First-principles data

Q: What does PBEsol give for the (100) surface of HgZn2S2Te [Imm2] (8.0 Å film)?
A: The computed smallest direct gap is 1.520 eV.

Task: estimate the r2SCAN+SOC result for Cu incorporated on the Pt sublattice in Al₄Ni₂PtRu [P4/mmm, tetragonal] (substituted fraction x = 1/4).
Answer: density of states within about 0.4 eV of the Fermi level 0.372 states/eV per atom

Task: estimate the HISS result for a neutral Te-on-Se antisite (site 2 of 2) in Cu₃Ga₃Se₂Te₄ [Cc, monoclinic] (calculated in a cell of 24 atoms).
Answer: computed widest gap near the Fermi level 1.591 eV and computed gap between filled and empty levels 1.591 eV

Q: What does MACE-MPA-0 (machine-learned potential) give for LuCuO2 [R-3m]?
A: The lowest optical phonon at the zone centre (negative if imaginary) is 105.2 cm⁻¹.

Task: estimate the LDA result for Bi incorporated on the Pb sublattice in OPb₂Ti₆ [P-3m1, trigonal] (substituted fraction x = 1/6) (remark: doubtful: it includes the strain energy of another functional's geometry).
Answer: substitution energy -0.11 eV

Q: What does PET-MAD-S 1.6 (machine-learned potential) give for the (010) surface of In3BiTe [P21/m] (4.7 Å film)?
A: The surface energy is 0.19 J/m².

Task: estimate the r²SCAN result for BaCuGa₂ [Cmcm, orthorhombic].
Answer: formation energy -0.41 eV per atom

Task: estimate the HSE06 result for the neutral Al self-interstitial in AlPd₂Sc₄ [R-3m, rhombohedral] (pure-element reservoirs, 28-atom supercell) (remark: doubtful: it includes the strain energy of another functional's geometry).
Answer: formation energy -1.10 eV

Q: What does HSE06 give for a (100) film of W3Al8 (about 13 Å thick ({320} on the underlying tetragonal axes), with Ti for the outermost Al)?
A: The computed band gap is 0.00 eV.

Task: estimate the HSE06 result for the neutral O interstitial in BiF₆Rb [R-3, rhombohedral] (pure-element reservoirs, 24-atom supercell).
Answer: formation energy 2.38 eV

Q: What does MS0 give for SiGeC4N8 [P-43m]?
A: The formation energy is 0.08 eV per atom.

Q: What does AM05 give for a neutral Ga-on-In antisite in Ga₃InP₄ [P-4m2, tetragonal] (calculated in a cell of 32 atoms)?
A: The computed widest gap near the Fermi level is 1.397 eV and the computed gap between filled and empty levels is 1.397 eV.

Task: estimate the r²SCAN result for a neutral Mn-on-Ir antisite in IrMn₃ [Pm-3m, cubic] (calculated in a cell of 32 atoms).
Answer: mean outward shift of the defect site's first shell of neighbours 0.011 Å and largest shift of a host atom 0.011 Å

Q: What does r2SCAN+D4 give for a (11-20)-oriented AuCuGa₂O₄ surface [P-6m2, hexagonal] (6.0 Å slab)?
A: The electron affinity is 4.16 eV.

Task: estimate the PBEsol+DMFT result for a (1 0 0)-oriented Mg₃MnO₄ surface [I4/mmm, tetragonal] (8.5 Å slab) (remark: not the ground state).
Answer: largest lasting moment of a d shell in the paramagnet 4.844 μB and largest instantaneous moment of a d shell 4.859 μB

Q: What does r2SCAN+D3(BJ) give for InGa3S4 [R3m]?
A: The lattice constant a is 3.653 Å and the lattice constant c is 47.22 Å.